DFT results

Compound & Symmetry & Theory & Seebeck coefficient S (undoped, DOS scattering, 900 K) [μV/K] \\
\hline
SrWON₂ & P1, #1 & HSE06+SOC & -504 \\
Ag₂GeSeS₂ & Cmc2₁, #36 & HSE06+SOC & -785 \\